Computed values

- TlP4N7 [Pmn21]: r2SCAN DOS effective mass m_d* of the conduction band 1.5 m₀, conduction-band effective DOS at 300 K 4.5e+19 cm⁻³, energy separation to the next conduction band 0.10 eV, m_h* 1.5 m₀, hole DOS mass m_dh 4.1 m₀, effective DOS N_v (T = 300 K) 2e+20 cm⁻³